compound	symmetry	case	method	remark	calculated band gap [eV]	experiment
orthorhombic RhGaS	Pmn2$_1$	-	rMS-RPBEl	-	0.37	-
rhombohedral MgZn$_4$Se$_2$Te$_3$	R3m	uniaxial [1-100] strain of -1%	TASK	-	1.92	-
tetragonal BeZnGe$_2$Sb$_4$	I-4	-	DFT (LDA)	doubtful: the gap is so narrow that the bands may be crossed or inverted	0.06	-
Y2Se3	C2/c	-	DD-PBE0	-	2.24	-
orthorhombic MgCuZn$_2$O$_4$	Pmm2	-	rVV10+SOC	-	0.20	-
orthorhombic In$_6$PSb$_5$	C222	-	DFT-HSE06	-	0.31	-
KZrF5	Immm	-	r²SCAN+SOC	-	6.78	-
rhombohedral Rb$_3$LuCl$_6$	R-3	-	HISS	-	7.12	-
hexagonal TaSnSe$_2$	P-6m2	uniaxial [1-100] strain of -0.75%	DFT-HSE06	-	0.00	-
orthorhombic RbCuO$_2$	Cmcm	-	DD-r²SCANH	-	4.39	-
ZnS	P3m1	-1% biaxial strain in the (10-10) plane	DD-r²SCANH	doubtful: the k-mesh, or the interpolation on it, may be too coarse	3.87	unstrained ZnS (phase not stated): band gap 3.8 eV (direct)
tetragonal TiRhCuSi$_2$	I-4m2	-	BEEF-vdW	-	0.00	-
trigonal Cd$_2$MgSSe$_2$	P3m1	-	DFT-HSE06	-	1.98	-
cubic K$_2$OsZnC$_6$N$_6$	Fm-3m	-	DD-r²SCANH	-	6.14	-
tetragonal LaPt$_2$Ge$_2$	I4/mmm	using the LaNi$_2$Ge$_2$ cell parameters	HISS+SOC	-	0.00	unstrained LaPt2Ge2 (P21/c): band gap 0 eV (a metal, no gap)
monoclinic tungstic oxide	P2$_1$/c	uniaxial [100] strain of -2%	r²SCAN+rVV10	-	2.57	WO3 (P21/c): band gap 2.6 eV (n-type)